Computed values

Cs2RbInP2 (space group Ibam) by r²SCAN+rVV10 => electron mass (along a) 0.19 m_e, electron mass (along c) 0.24 m_e, electron mass (along b) 0.26 m_e
RbBrO4 (rubidium perbromate) (space group Pnma, no. 62) by DFT (r2SCAN) => electron mass (along b) 0.78 m_e, electron mass (along c) 0.83 m_e, electron mass (along a) 0.93 m_e
CsLiSrCl4 (cesium lithium strontium chloride) (space group P21/m, no. 11) by r²SCAN+rVV10 => electron mass (along b) 0.41 m_e, electron mass (along c) 0.45 m_e, electron mass (normal to the bc plane) 0.55 m_e
Ba2VO4 (barium vanadium oxide) (space group I4/mmm, no. 139) by r²SCAN+U => electron mass (in the ab plane) 8.9 m_e, electron mass (along c) 2.4 m_e
C4HgN4S4Zn (space group I-4, no. 82) by DFT (r2SCAN) => electron mass (in the ab plane) 2.6 m_e, electron mass (along c) 2.9 m_e
Cr2Mn3NiO24P6 (space group P1, no. 1) by r²SCAN+U => electron mass (at 13° from [01−1]) 7.5 m_e, electron mass (at 26° from [1−1−1]) 15 m_e, electron mass (at 4° from [110]) 22 m_e
Ge2O6Si (space group Ibam, no. 72) by DFT (r2SCAN) => electron mass (along b) 0.48 m_e, electron mass (along c) 0.51 m_e, electron mass (along a) 0.53 m_e
Rb3RhO3 (rubidium rhodium oxide) (space group Cmcm, no. 63) by DFT (r2SCAN) => electron mass (along a) 1.3 m_e, electron mass (along b) 11 m_e, electron mass (along c) 25 m_e
C20H24Cl2N8Ru (space group I4, no. 79) by r²SCAN+rVV10 => electron mass (in the ab plane) 4.3 m_e, electron mass (along c) 27 m_e
C3H8AgN5O2 (space group P21, no. 4) by r²SCAN+rVV10 => electron mass (at 2° from a) 4.3 m_e
C2CdMnO6 (space group R-3, no. 148) by r²SCAN+U => electron mass (in the ab plane) 0.57 m_e, electron mass (along c) 4.0 m_e
Fe3Ni2O24P6W (space group R3, no. 146) by r²SCAN+U => electron mass (in the ab plane) 23 m_e, electron mass (along c) 13 m_e
Ba2ISb (space group R-3m, no. 166) by r²SCAN+rVV10 => electron mass (in the ab plane) 0.41 m_e, electron mass (along c) 0.40 m_e
AsHO5Zn2 (space group P-1, no. 2) by DFT (r2SCAN) => electron mass (at 15° from [110]) 0.35 m_e, electron mass (at 16° from [1−10]) 0.36 m_e, electron mass (at 14° from [10−1]) 0.39 m_e
ClIMg (space group C2/m, no. 12) by r²SCAN+rVV10 => electron mass (along b) 0.37 m_e, electron mass (normal to the ab plane) 0.52 m_e, electron mass (along a) 1.0 m_e
Ba2BiUS6 (barium bismuth uranium sulfide) (space group C2/m, no. 12) by r²SCAN+rVV10 => electron mass (along b) 1.3 m_e, electron mass (along a) 1.6 m_e, electron mass (normal to the ab plane) 26 m_e